amorphous In-Ga-Zn oxide (In:Ga:Zn = 1:1:4), In atom (with a share of the trapped electrons; neighbours O at 2.05, 2.13, 2.18 and 2.19 Å; nearest metal Zn at 2.84 Å; 6.68 Å from the defect) at interstitial H (charge -1; as a hydroxyl; nearest metals Zn at 2.5 Å, Zn at 2.5 Å, Zn at 2.5 Å, Zn at 2.8 Å and Ga at 3.2 Å) / LAK ΔSCF on r2SCAN geometries (remark: not checked against measurements; a learned potential made the glass; it may ionize in a larger cell; metals trap two of the electrons, and in HSE06 such forms are almost never as stable as charge +1; without the cell's charged background, about 0.2 eV higher per unit of positive charge) / core-electron binding energy shift ΔCEBE of In 3d from the In mean in the defect-free film -0.52 eV
amorphous In-Ga-Zn oxide (In:Ga:Zn = 3:1:1), In atom (neighbours O at 2.07, 2.09, 2.10, 2.18, 2.20 and 2.55 Å; nearest metal In at 3.01 Å; 2.95 Å from the defect) at interstitial H (charge +1; as a hydroxyl; nearest metals In at 2.4 Å, Zn at 2.6 Å, In at 2.6 Å, In at 2.9 Å and Ga at 3.0 Å) / r2SCAN ΔSCF (remark: not checked against measurements; a learned potential made the glass; without the cell's charged background, about 0.2 eV higher per unit of positive charge) / core-electron binding energy shift ΔCEBE of In 3d from the In mean in the defect-free film -0.13 eV
amorphous In-Ga-Zn-O (In:Ga:Zn = 4:2:3), In atom (with a share of the trapped electrons; neighbours O at 2.08, 2.10, 2.11 and 2.20 Å; nearest metal In at 2.86 Å; 2.07 Å from the defect) at an O vacancy (charge 0; the missing O was bonded to 2 In and 1 Zn; nearest metals In at 1.8 Å, Zn at 2.0 Å, In at 2.1 Å, In at 3.5 Å and Ga at 3.5 Å) / HSE06 ΔSCF on r2SCAN geometries (remark: not checked against measurements; a learned potential made the glass) / core-electron binding energy shift ΔCEBE of In 3d from the In mean in the defect-free film -0.33 eV
amorphous indium gallium oxide with an atomic In:Ga ratio of 2:1, In atom (with a share of the trapped electrons; neighbours O at 2.10, 2.29, 2.37 and 2.45 Å; H at 2.22 Å; nearest metal Ga at 2.71 Å; 1.76 Å from the defect) at an O vacancy with one H 2.8 Å away (charge -1; as H on metal; the missing O was bonded to 2 In and 2 Ga; the metals nearest to the vacant site are In at 1.8 Å, Ga at 1.9 Å, In at 2.2 Å, Ga at 2.5 Å and Ga at 3.6 Å) / HSE06 ΔSCF on r2SCAN geometries (remark: not checked against measurements; a learned potential made the glass; metals trap two of the electrons, and in HSE06 such forms are almost never as stable as charge +1; includes a lasting rearrangement of the glass; without the cell's charged background, about 0.2 eV higher per unit of positive charge) / core-electron binding energy shift ΔCEBE of In 3d from the In mean in the defect-free film -0.17 eV
amorphous In-Ga-Zn-O (In:Ga:Zn = 5:1:6), In atom (with a share of the trapped electrons; neighbours O at 2.09, 2.09, 2.20 and 2.47 Å; nearest metal Zn at 2.66 Å; 1.92 Å from the defect) at an O vacancy holding one H (charge -1; as H on metal; the missing O was bonded to 2 In and 2 Zn; nearest metals Zn at 1.8 Å, In at 1.9 Å, In at 1.9 Å, Zn at 2.5 Å and Zn at 3.1 Å) / HSE06 ΔSCF on r2SCAN geometries (remark: not checked against measurements; a learned potential made the glass; the structure isn't a minimum in HSE06; metals trap two of the electrons, and in HSE06 such forms are almost never as stable as charge +1; without the cell's charged background, about 0.2 eV higher per unit of positive charge) / core-electron binding energy shift ΔCEBE of In 3d from the In mean in the defect-free film 0.07 eV
SiO2 on InGaZnO4 (both amorphous), In atom (bonded to 5 O at 2.01 to 2.33 Å; 4.0 Å from the defect's centre; 0.7 Å into the amorphous SiO2 from the interface) at an O vacancy with added N (charge +5; 2.1 Å into the amorphous InGaZnO4 from the interface) in a stack / HSE06 ΔSCF (remark: atoms' shifts narrowly missed their lab check; one small model of the interface; includes a wider rearrangement of the stack; an unsure alignment; atoms move off their sites; the passivant doesn't stay bonded at the defect) / In 3d BE shift vs. the same atom without the defect 2.25 eV
amorphous In-Ga oxide (In:Ga = 3:1), In atom (with a share of the trapped electrons; neighbours O at 2.03, 2.15, 2.21, 2.34 and 2.48 Å; nearest metal In at 2.91 Å; 2.78 Å from the defect) at interstitial H (charge -1; as a hydroxyl; nearest metals In at 2.4 Å, In at 2.6 Å, In at 2.8 Å, In at 2.8 Å and In at 3.5 Å) / HSE06 ΔSCF on r2SCAN geometries (remark: not checked against measurements; a learned potential made the glass; it may ionize in a larger cell; metals trap two of the electrons, and in HSE06 such forms are almost never as stable as charge +1; includes a lasting rearrangement of the glass; without the cell's charged background, about 0.2 eV higher per unit of positive charge) / core-electron binding energy shift ΔCEBE of In 3d from the In mean in the defect-free film -0.32 eV
amorphous In-Ga-Zn-O (In:Ga:Zn = 10:1:1), In atom (with a share of the trapped electrons; neighbours O at 2.17, 2.19, 2.20 and 2.39 Å; nearest metal In at 2.97 Å; 1.95 Å from the defect) at an O vacancy with one H 3.6 Å away (charge -1; as H on metal; the missing O was bonded to 3 In and 1 Zn; the metals nearest to the vacant site are In at 1.7 Å, In at 2.0 Å, In at 2.3 Å, In at 3.5 Å and In at 3.9 Å) / r2SCAN ΔSCF (remark: not checked against measurements; a learned potential made the glass; it may ionize in a larger cell; metals trap two of the electrons, and in HSE06 such forms are almost never as stable as charge +1; without the cell's charged background, about 0.2 eV higher per unit of positive charge) / core-electron binding energy shift ΔCEBE of In 3d from the In mean in the defect-free film -0.66 eV
amorphous In-Zn oxide (In:Zn = 2:1), In atom (with a share of the trapped electrons; neighbours O at 2.08, 2.41, 2.41 and 2.45 Å; nearest metal In at 3.04 Å; 1.54 Å from the defect) at an O vacancy with one H 2.7 Å away (charge -1; as H on metal; the missing O was bonded to 3 In and 1 Zn; the metals nearest to the vacant site are In at 1.5 Å, In at 2.1 Å, Zn at 2.2 Å, In at 2.4 Å and In at 3.7 Å) / r2SCAN ΔSCF (remark: not checked against measurements; a learned potential made the glass; it may ionize in a larger cell; metals trap two of the electrons, and in HSE06 such forms are almost never as stable as charge +1; without the cell's charged background, about 0.2 eV higher per unit of positive charge) / core-electron binding energy shift ΔCEBE of In 3d from the In mean in the defect-free film -0.41 eV
amorphous indium zinc oxide with an atomic In:Zn ratio of 5:1, In atom (neighbours O at 2.07, 2.11, 2.11, 2.21 and 2.47 Å; nearest metal In at 3.05 Å; 2.14 Å from the defect) at an O vacancy (charge +2; the missing O was bonded to 3 In; nearest metals In at 2.1 Å, In at 2.1 Å, In at 2.7 Å, Zn at 3.0 Å and In at 3.8 Å) / HSE06 ΔSCF on r2SCAN geometries (remark: not checked against measurements; a learned potential made the glass; without the cell's charged background, about 0.2 eV higher per unit of positive charge) / core-electron binding energy shift ΔCEBE of In 3d from the In mean in the defect-free film 0.65 eV
amorphous indium zinc oxide with an atomic In:Zn ratio of 1:1, In atom (neighbours O at 2.08, 2.11, 2.27, 2.28, 2.28 and 2.39 Å; nearest metal Zn at 3.12 Å; 3.11 Å from the defect) at interstitial H (charge +1; as a hydroxyl; nearest metals Zn at 2.5 Å, In at 2.6 Å, In at 2.6 Å, In at 2.7 Å and In at 3.1 Å) / LAK ΔSCF on r2SCAN geometries (remark: not checked against measurements; a learned potential made the glass; includes a lasting rearrangement of the glass; without the cell's charged background, about 0.2 eV higher per unit of positive charge) / core-electron binding energy shift ΔCEBE of In 3d from the In mean in the defect-free film 0.32 eV
amorphous HfO2 on amorphous In2O3, In atom (bonded to 5 O at 2.08 to 2.19 Å; 2.7 Å from the defect's centre; 3.5 Å into the amorphous In2O3 from the interface) at interstitial H (charge +1; 2.1 Å into the amorphous In2O3 from the interface) in a stack / r2SCAN ΔSCF on HSE06 geometries (remark: atoms' shifts narrowly missed their lab check; one small model of the interface) / In 3d chemical shift from the average binding energy in the bulk-like region of the amorphous In2O3 in the absence of the defect 0.33 eV